First-principles data

Compound; System; Method; Remark; Shortest Ta–Ta bond length [angstrom]; d_max(Ta–Ta) [angstrom]; Tantalum–nitrogen bond distance to the adsorbate [angstrom]
bare (110)-oriented tantalum surface; "surface Ta atom (bonded to 10 Ta, and to N of the adsorbate; 0.3 Å above the adsorbate-free surface's top heavy atom; one of 2 alike) beside reacted SiH(NMe2)3 (split into C6H18N3Si (on Ta) and H (on Ta)), coverage 0.81 per nm²"; r²SCAN+rVV10; other products may be lower; 2.83; 3.45; 2.28